{"compound": "SrGaAl3O7", "space_group": "C2/c", "system": "disordered solid solution", "method": "r²SCAN", "average Ga–O nearest-neighbor distance [angstrom]": 1.84, "average Al–O nearest-neighbor distance [angstrom]": 1.76}